## bare non-crystalline Al$_{2}$O$_{3}$, surface Al atom (bonded to 3 O, and to Cl of the adsorbate; 0.2 Å below the adsorbate-free surface's top heavy atom) beside intact adsorbed SiMe3Cl, θ = 0.90 nm⁻²
r2SCAN on r2SCAN+rVV10 geometries results
remark: one small patch, and a learned potential made the glass; at best metastable, as a reacted form is lower
Bader charge of Al (ground state): 2.46 e
Bader charge of Al (with the core hole, counting its charge): 2.86 e

## (0001) surface of AlN with three fluorine atoms for every four outermost aluminum atoms, surface Al atom (bonded to 3 N; 2.0 Å below the adsorbate-free surface's top heavy atom) beside intact adsorbed HNMe2, θ = 1.00 nm⁻²
r2SCAN on r2SCAN+rVV10 geometries results
remark: the slab has an unscreened polarization field; a bond of the surface opens
Bader charge of Al (ground state): 2.37 e
Bader charge of Al (with the core hole, counting its charge): 2.56 e